DFT results

formula  space group  theory  result
In2Al4As3Bi3  P3m1  GGA-PBEsol  volume 29 Å³/atom
trigonal Rb2NaCrI6 (rubidium sodium chromium iodide)  P-3m1, no. 164  r²SCAN  largest spin moment on one atom 3.214 μB